{"compound": "[Bi(C2O4)(OH)(H2O)3] species in an aqueous medium", "system": "pentagonal pyramidal, singlet, ligand bound by 2 carboxyl O; ligand, in any protonation state: oxalate", "method": "ωB97M-V/SMD//B3LYP-D4 with no outer waters", "smallest Bi–O_carboxyl WBI": 0.34, "highest Bi–O(carboxyl) Wiberg bond order": 0.35, "Wiberg bond order of the Bi–hydroxide bond": 0.71, "lowest Bi–OH2 Wiberg bond index": 0.15, "largest Bi–water Wiberg bond order": 0.20}